DFT results

We ran vdW-DF on ordered Zr₀.₈Ti₀.₂O in C2/m, no. 12 (remark: doubtful: it includes the strain energy of another functional's geometry) and found that its energy of mixing ΔE_mix (reference states: TiO and ZrO, both in space group C2/m) is 22.80 meV/atom.

We ran vdW-DF on Zr2Ti3O5 in C2/m (remark: doubtful: it includes the strain energy of another functional's geometry) and found that its energy of mixing ΔE_mix (reference states: TiO and ZrO, both in space group C2/m) is 55.11 meV/atom.